Simulation summary

Within DFT-HSE06, Cr at the Ti position in anatase TiO2 (charge 0, spin 1, about C2v symmetry, nucleus: Ti with 6 O at 1.86 to 2.04 Å, 3.02 Å from the atom with the most spin, mean of 2 alike) (remark: hardly checked against measurements for such a metal) is found to have a ⁴⁷Ti principal hyperfine coupling constant (smallest in magnitude) of -2.65 MHz, an intermediate-magnitude principal value of the ⁴⁷Ti hyperfine tensor of -2.89 MHz, a ⁴⁷Ti hyperfine matrix eigenvalue with the largest absolute value of -3.72 MHz and a core contribution to A_iso(⁴⁷Ti) of 0.22 MHz.